DFT results

Zr2WVC4(11-20) slab (space group R3m, #160), 6.3 Å slab by HSE06 (remark: doubtful: it includes the strain energy of another functional's geometry) → surface energy 2.87 J/m2
FePt4(110) slab (space group I4/m, #87), 8.7 Å slab by MEAM (force field) → surface energy 2.66 J/m2